Simulation summary

r2SCAN gives Hf₀.₅Zr₀.₅O₂ (polar orthorhombic, Pca2_1) co-doped with La on 6.25% and Ge on 3.12% of cation sites, with charge-compensating vacancies on 1.56% of the O sublattice (σ = 0, Zr₁₅Hf₁₄La₂GeO₆₃ SQS (one configuration), monodomain, direction 1 = longest axis, direction 3 = +P defined from the fluorite structure) (remark: not checked against measurements) a piezoelectric coefficient d33 of -1.4 pm/V, a piezoelectric coefficient d31 of -3.8 pm/V, a piezoelectric coefficient d32 of -1.8 pm/V, a piezoelectric coefficient d15 of -2.5 pm/V, a piezoelectric coefficient d24 of 9.7 pm/V and an effective piezoelectric coefficient d33,f of a clamped film along c of -3.14 pm/V. ωB97M(2) with measured sublimation enthalpies gives the reaction Ru(cod)(CO)3(g) + 2 CH3CH2OH(g) → Ru(s) + 2 CH3CHO(g) + 4 C2H4(g) + 3 CO(g) (cod: 1,5-cyclooctadiene) (remark: the same calculation in ωB97M-V missed its lab check) a 298 K reaction enthalpy of 4.65 eV. r2SCAN+rVV10//rev-vdW-DF2 gives the (010) facet of ZrSi₂ (zirconium disilicide) (Cmcm) (outer planes as cut: Si/Zr/Si2/Zr at depths of 0.0/0.8/2.9/5.0 Å, axes: 3.7 × 14.8 × 3.7 Å) (remark: not checked against measurements) a specific surface energy of 2.04 J m⁻². HSE06-D3(BJ)//r2SCAN+rVV10 predicts that MoF6 adsorbed on wz-CoO(0001) with 5.7 bridging OH nm⁻², as a model of the native oxide on cobalt (in-plane cell area 1.40 nm²) (remark: not checked against measurements; includes a rearrangement of the surface) has an adsorption energy for molecular (undissociated) adsorption, negative if favourable of -3.11 eV.